{"formula": "clean Ta(110)", "case": "surface Ta atom (bonded to H and 10 Ta, and to C and Al of the adsorbate; 0.1 Å above the adsorbate-free surface's top heavy atom; one of 2 alike) beside the adsorbed product of the step AlMe2* → AlMe* + Me* (earlier: AlMe3 monomer dissociates at its bond to Me), θ = 0.81 nm⁻²", "xc": "r2SCAN on r2SCAN+rVV10 geometries", "remark": "the product may have lower forms", "Bader charge on Ta in the ground state [e]": 0.07, "Bader charge on Ta in the core-hole state, including the charge of the hole [e]": -0.73, "initial-state Ta 4f7/2 CLS range over like atoms (max − min) [eV]": 0.16}
{"formula": "ZrO2(-111) (monoclinic, clean surface)", "case": "Ta atom (in C12H29N3Ta; bonded to 3 N, and to O of the surface) of reacted Ta(NtBu)(NEt2)3 (split into C12H29N3Ta (on O and Zr) and C4H10N (on Zr)), θ = 0.56 nm⁻²", "xc": "r2SCAN on r2SCAN+rVV10 geometries", "remark": "other products may be lower", "Bader charge on Ta in the ground state [e]": 2.49, "Bader charge on Ta in the core-hole state, including the charge of the hole [e]": 2.25, "number of electrons gained by the adsorbate on core-hole formation from Bader analysis, which overestimates the charge transfer": 0.33}
{"formula": "HfZrO4", "sg": "Pc", "case": "Ta on Hf's site next to a vacancy of Zr, polar orthorhombic phase, Hf and Zr in alternate (001) planes, charge -3, atom: Ta with 7 O at 1.83 to 2.24 Å, part of the defect", "xc": "r2SCAN", "ground-state Bader charge of Ta [e]": 2.90}
{"formula": "bare θ-TaN(0001), ending in Ta", "case": "surface Ta atom (bonded to 3 N, and to O and 2 C of the adsorbate; 0.1 Å above the adsorbate-free surface's top heavy atom) beside reacted Mo(CO)6 (split into C5MoO5 (on Ta) and CO (on Ta)), coverage 1.12 per nm²", "xc": "r2SCAN on r2SCAN+rVV10 geometries", "remark": "the surface is metastable, as it has a lower form; other products may be lower", "Bader charge on Ta in the ground state [e]": 1.50, "Bader charge on Ta in the core-hole state, including the charge of the hole [e]": 0.99}
{"formula": "Si2Zr", "sg": "Cmcm", "case": "interstitial tantalum diffusion, lattice parameters ordered b > a > c", "xc": "r2SCAN", "q_Bader(Ta) at the transition state [e]": 0.47, "magnetic moment of Ta at the transition state [μB]": 0, "relaxation volume at the saddle point [Å³]": 22.1, "minimum Ta-Si distance at the transition state [Å]": 2.46, "minimum Ta-Zr distance at the transition state [Å]": 2.75}
{"formula": "MoN", "sg": "Pnma", "case": "interstitial tantalum diffusion, b < c < a", "xc": "r2SCAN", "net atomic charge of Ta from Bader analysis, lowest-energy state [e]": 2.01, "Ta magnetic moment in the lowest-energy configuration [μB]": 0, "defect relaxation volume in the ground state [Å³]": 25.1, "d_min(Ta-N) in the lowest-energy configuration [Å]": 2.13, "d_min(Ta-Mo) in the lowest-energy configuration [Å]": 2.70}
{"formula": "NV2", "sg": "P-31m", "case": "vacancy-assisted tantalum migration, V-site substitutional–vacancy pair, vacancy also on the V site", "xc": "r2SCAN", "q_Bader(Ta) at the transition state [e]": 0.90, "magnetic moment of Ta at the transition state [μB]": 0.02, "relaxation volume at the saddle point [Å³]": 4.7, "minimum Ta-N distance at the transition state [Å]": 2.05}
{"formula": "TaN(001)/monoclinic HfO2(001)/TaN(001)", "case": "Ta atom (bonded to 5 N at 2.06 to 2.38 Å; 2.1 Å from the defect's centre; in the electrode's outer plane) at an O vacancy (1.9 Å into the monoclinic HfO2(001) from the electrode's outer plane) in a stack", "xc": "r2SCAN", "remark": "one small model of the interface; the stack has a lower, rebuilt form; atoms move off their sites", "Bader charge on Ta in the ground state [e]": 1.88}
{"formula": "monoclinic HfO2", "sg": "P21/c", "case": "calcium substituting for hafnium complexed with tantalum substituting for hafnium, charge -1, atom: Ta with 7 O at 1.90 to 2.24 Å, part of the defect", "xc": "r2SCAN", "ground-state Bader charge of Ta [e]": 2.92}
{"formula": "SiTi", "sg": "Pnma", "case": "interstitial tantalum diffusion, b < c < a", "xc": "r2SCAN", "q_Bader(Ta) at the transition state [e]": -0.18, "magnetic moment of Ta at the transition state [μB]": 0, "relaxation volume at the saddle point [Å³]": 28.0, "minimum Ta-Ti distance at the transition state [Å]": 2.14, "minimum Ta-Si distance at the transition state [Å]": 2.43}
{"formula": "pristine NiSi(010) in the Pnma setting with b as the smallest lattice parameter", "case": "Ta atom (in F4Ta; bonded to 4 F, and to Si of the surface) of reacted TaF5 (split into F4Ta (on Si) and F (on Si)), θ = 0.89 nm⁻²", "xc": "r2SCAN on r2SCAN+rVV10 geometries", "remark": "the thin slab distorts; the surface is metastable, as it has a lower form; other products may be lower", "Bader charge on Ta in the ground state [e]": 2.30, "Bader charge on Ta in the core-hole state, including the charge of the hole [e]": 1.80, "number of electrons gained by the adsorbate on core-hole formation from Bader analysis, which overestimates the charge transfer": 1.33}
{"formula": "W-site Ta in amorphous Ni55W45", "case": "avg. over sites", "xc": "r2SCAN", "remark": "a learned potential made the glass", "Bader charge of Ta [e]": 1.03, "volume enclosed by the zero-flux surfaces around Ta [Å³]": 14.1, "atomic magnetic moment of Ta [μB]": 0, "distance from Ta to its nearest neighbor [Å]": 2.52}